Simulation summary

At the r2SCAN level, La2IrAgZn4 (Amm2, orthorhombic) shows a lanthanum 5d occupation number per atom of 2.7, a DOS-weighted average of E − EF over occupied La 5d states of -2.43 eV, a lanthanum 4f occupation number per atom of 0.2, a DOS-weighted average of E − EF over occupied La 4f states of -1.61 eV, an iridium 5d occupation number per atom of 8.3 and a DOS-weighted average of E − EF over occupied Ir 5d states of -2.34 eV.